{"compound": "triclinic Au4InSi", "space_group": "#2", "method": "MACE-MPA-0 (machine-learned potential)", "bulk modulus [GPa]": 63}